Q: What does r2SCAN molecular dynamics give for the recoil ejection of SiBr from the surface of initially bare Si(100), with buckled dimers (p(2×2)), then modified (added HBr: 3.4 per nm²) (kick along the outward normal to the group SiBr as a whole, which has 3 Si-Si bonds to the surface and whose Si lies 2.07 Å below the highest atom, 1.18 nm² cell at 0 K, one trajectory after a recoil of 19.03 eV)?
A: The kinetic energy of SiBr along the surface normal at t = 9.03 fs is 18.06 eV, the kinetic energy of SiBr along the surface normal at t = 18.41 fs is 15.94 eV, the kinetic energy of SiBr along the surface normal at t = 28.05 fs is 13.72 eV, the kinetic energy of SiBr along the surface normal at t = 38.02 fs is 12.37 eV, the kinetic energy of SiBr along the surface normal at t = 50.14 fs is 11.22 eV and the kinetic energy of SiBr along the surface normal at t = 61 fs is 10.41 eV.